Calculations on the (100) rutile GeO<sub>2</sub> surface in P4<sub>2</sub>/mnm, tetragonal (thickness t = 8.9 Å) with PBEsol yield an ionization potential of 8.44 eV. With PBE, we obtain for the (100) monoclinic InGaO<sub>3</sub> surface (thickness t = 12.7 Å) an ionization potential of 6.67 eV.